Calculated properties

| Crystal | Symmetry | Theory | Result |
|---|---|---|---|
| orthorhombic TiOBr2 | Imm2 | r2SCAN+rVV10 with independent particles and HSE06's gap, at long wavelengths | Δn(ω→0) in the IPA 0.148; long-wavelength refractive index (IPA) 2.25 |
| monoclinic Ta3Li11O9F4 | Cm | r2SCAN+rVV10 with independent particles and HSE06's gap, at long wavelengths | Δn(ω→0) in the IPA 0.302 |
| monoclinic Hg4SbF5 | C2 | r2SCAN+rVV10 with independent particles and HSE06's gap, at long wavelengths | Δn(ω→0) in the IPA 1.520; long-wavelength refractive index (IPA) 2.81 |
| monoclinic MgCuF5 | C2/c | r2SCAN with independent particles and HSE06's gap, at long wavelengths | Δn(ω→0) in the IPA 0.391; long-wavelength refractive index (IPA) 1.67 |